Calculated properties

compound, system, theory, remark, result
"β-Al0.5In0.25Ga1.25O3–β-(AlxGa1−x)2O3 (x = 0.25) heterointerface, (−201) orientation, at the in-plane lattice constant of β-Al0.5In0.25Ga1.25O3", -, a dielectric-dependent hybrid + spin-orbit coupling, -, band offset CBM(β-Al0.5Ga1.5O3) − CBM(β-Al0.5In0.25Ga1.25O3) 0.030 eV; theoretical Eg(β-Al0.5In0.25Ga1.25O3) 5.127 eV; theoretical Eg(β-Al0.5Ga1.5O3) 5.304 eV
Pm-3m TmMg(100) on a R-3m AgInO2(01-12) substrate, -, r2SCAN+rVV10, this method failed a lab check: work of separation, work per unit area to separate the interface into two free surfaces 5.60 J m⁻²
P63mc CdBr2(0001) [4H polytype] on a F-43m ZnS(110) substrate, -, r2SCAN+rVV10, -, work per unit area to separate the interface into two free surfaces 0.18 J m⁻²; minimum interfacial distance 3.48 Å; interface dipole (ID) -0.09 eV
substitutional S on the Si site at the Er3Si5(0001)/Si(111) interface, 1.3 x 10^14 cm^-2, r2SCAN, a lone dopant may differ; an idealized interface; this method failed its lab check, "energy of an interstitial in bulk Si relative to the main interface site 2.10 eV; energy change on moving the impurity from the main interface site to a substitutional site in the silicon interior 2.08 eV; relative energy ΔE (Si site, Si atomic layer 6, main interface site = 0) 2.05 eV; energy at the substitutional site in the third Si atomic layer relative to the main interface site 1.87 eV; energy of the substitutional solute in the first atomic layer on the Si side, relative to the primary interface site 0.90 eV; energy at the Si site in the second atomic layer of Er3Si5 relative to the main interface site 0.00 eV"